Computed values

Task: estimate the PET-OMat-S (machine-learned potential) result for Ca2AgAuPb4 (P-4m2).
Answer: E_mix (ref. CaAgPb₂ and CaAuPb₂, both P4/nmm) -0.778 meV atom⁻¹